Simulation summary

crystal  case  functional  remark  stable charge across the gap of InP [e]
an O vacancy near the interface of HfO2 on In-terminated InP(001)  2.1 Å into the amorphous HfO2 from interface 1, the upper cation-terminated (001) face of InP against HfO2, at a site bonded to 3 Hf  HSE06 hybrid DFT  one site in one model; shallow levels aren't counted; includes a wider rearrangement of the stack; a lower structure may be missing  2